[EV93] Ag2Cu5 (space group R-3m): near-Fermi-level density of states (DOS, window half-width ≈ 0.2 eV) = 0.287 states/eV per atom
[DFT (PBEsol)] intermetallic Ca5Sc3 (space group Cmmm, No. 65): elastic-constant Debye temperature TD = 191.4 K
[DFT (PBEsol)] intermetallic Sr5Ga9 (space group R-3m, No. 166), Sr-site K (16-fold site), on 1 of 10 sublattice sites: near-Fermi-level density of states (DOS, window half-width ≈ 0.4 eV) = 0.413 states/eV per atom
[r2SCAN meta-GGA] intermetallic YSc2Cu(110) surface (space group Cmcm, No. 63), 12.7 Å thick film: specific surface energy = 1.44 J/m²
[HSE06 hybrid DFT] tin disulfide (space group Fd-3m, No. 227): calculated band-gap energy = 2.17 eV; vs measured: SnS2 (2H): band gap 2.18 eV
[r²SCAN+D3(BJ)] Hf3TaSe8 (hafnium tantalum selenide) (space group P-3m1, No. 164), neutral Hf vacancy (site 2 of 2), 36-atom host supercell, chemical potentials taken from the elemental phases: formation energy E_f = 8.15 eV
[r²SCAN-L] Ni4Ga3Ge (nickel gallium germanide) (space group R3, No. 146): near-Fermi-level density of states (DOS, window half-width ≈ 0.4 eV) = 0.288 states/eV per atom
[TM] MnCuCs2I5Cl (space group Fmm2, No. 42): max. atomic spin moment ms = 4.002 Bohr magnetons
[DFT (PBEsol)] intermetallic Mg3YCu3(0001) surface (space group P63/m, No. 176), 6.5 Å thick film: specific surface energy = 1.14 J/m²
[r2SCAN meta-GGA] Al2CoTeO8(010) surface (space group Cmmm, No. 65), 9.5 Å thick film: max. atomic spin moment ms = 0.877 Bohr magnetons
[DFT (PBEsol)] Hg2SrZnO4 (space group P2/m): average electron effective mass = 0.48 mₑ
[v2-sregTM] intermetallic PtAu3(11-20) surface (space group R-3m, No. 166), 8.5 Å thick film: workfunction = 4.97 eV
[DFT (PBEsol)] intermetallic HfZrSn(100) surface (space group Pnma, No. 62), 11.7 Å thick film: workfunction = 3.76 eV
[HSE06 hybrid DFT] calcium orthostannate (space group Imma, No. 74), Sn-site vanadium, on 1 of 4 sublattice sites: unit cell dimension a = 6.418 angstrom, lattice constant b = 6.611 angstrom, length of lattice vector c = 9.423 angstrom, ⟨d⟩ from the doped site to its 6 NNs = 1.996 angstrom, change in average atomic volume = -2.210 %
[r2SCAN meta-GGA] ordered Sc0.8Al0.2N (space group I4/m, No. 87), Sc-site Sn, on 1 of 12 sublattice sites: unit cell dimension a = 6.991 angstrom, length of lattice vector c = 4.464 angstrom, ⟨d⟩ from the doped site to its 6 NNs = 2.220 angstrom, change in average atomic volume = 0.139 %
[HSE06 hybrid DFT] intermetallic Au2Cu3InSn6 (space group R-3, No. 148), neutral antisite In on the Au sublattice, 24-atom host supercell, chemical potentials taken from the elemental phases (remark: doubtful: it includes the strain energy of another functional's geometry): formation energy E_f = 0.69 eV
[DFT (PBEsol)] barium digermanide (space group Cmmm, No. 65) (remark: doubtful: the k-mesh, or the interpolation on it, may be too coarse): unit cell dimension a = 4.543 angstrom, lattice constant b = 7.577 angstrom
[HSE06 hybrid DFT] Bi2Ge2O7(110) surface (space group C2/m, No. 12), 5.7 Å thick film: specific surface energy = 0.60 J/m²
[DFT (PBEsol)] Li2ZnCdAs2 (lithium zinc cadmium arsenide) (space group P-4m2, No. 115): atomic volume = 18.6 A^3/atom
[HSE06 hybrid DFT] delafossite copper indium oxide (space group R-3m, No. 166), O-site As, on 1 of 14 sublattice sites (remark: doubtful: it includes the strain energy of another functional's geometry): substitution energy E_sub = 5.52 eV
[DFT (PBEsol)] silver ferrite(001) surface (space group C2/c, No. 15), 5.0 Å thick film: net spin moment = 0.75 μB/atom
[MS2] In2Al3LiS4Se4 (space group P-4, No. 81) (remark: doubtful: it includes the strain energy of another functional's geometry): ΔH_mix relative to LiIn5S4Se4 (P-42m) and LiAl5S4Se4 (P-42m) = 2.329 meV per atom
[SCAN+rVV10] Zn2CdSe2Te (space group P3m1, No. 156): average electron effective mass = 0.09 mₑ
[DFT (PBEsol)] intermetallic Ca5Ga(110) surface (space group P4/mmm, No. 123), 5.3 Å thick film: specific surface energy = 0.56 J/m²